An O atom (bonded to 1 In, 1 Ga and 1 Zn; 2.53 Å from the defect) at an O vacancy (charge 0; the missing O was bonded to 2 Ga and 1 Zn; nearest metals Zn at 1.4 Å, Ga at 1.7 Å, Ga at 2.8 Å, Ga at 3.6 Å and In at 3.7 Å) in reduced-density amorphous InGaZnO4 (ρ = 5.24 g cm⁻³) was studied in DFT-r2SCAN (remark: such values missed their lab check; a learned potential made the glass), where its quadrupole coupling C_Q of ¹⁷O equals 6.66 MHz and its field-gradient asymmetry η equals 0.44. Within r2SCAN+rVV10, the reaction N-H* + Zr(NMe2)4 → N-Zr(NMe2)3* + HNMe2 (first ligand exchange) on α-cristobalite SiO2(101) with 4.9 × 10¹⁴ NH2 groups per cm² (1.63 nm² cell) (remark: the surface is metastable, as it has a lower form) is found to have a Bader charge of the reacting H atom at the transition state of 0.49 e and a Bader charge of the reacting Zr atom at the transition state of 2.39 e.